Calculated properties

When a C atom (bonded to 3 H and C; one of 2 alike) of intact adsorbed AlMe2(OiPr) on a-SiO₂ with OH coverage of 4.1 nm⁻² (adsorbed at a surface density of 0.69 × 10¹⁴ per cm²) is calculated with r2SCAN+rVV10 (remark: one small patch, and a learned potential made the glass; the surface is metastable, as it has a lower form; at best metastable, as a reacted form is lower), the bond length C-H is 1.09 Å, the bond length C-C is 1.51 Å and the height above the adsorbate-free surface's top heavy atom is 1.0 Å.